Simulation summary

GaCl3(ads) on clean Mo(110), coverage 0.89 per nm², reacted: split into Ga (on Mo) and 3 × Cl (on Mo), 3 Ga-Cl bonds opened by vdW-DF2 -> shortest bond from adsorbate Ga to surface Mo 2.64 Å